First-principles data

crystal & symmetry & case & functional & remark & energy of N2's fragments side by side in RPBE [eV] \\
\hline
Mo2TcSi & P42/mmc & (110) surface & RPBE & on (110), next to Mo and Tc & 0.17 \\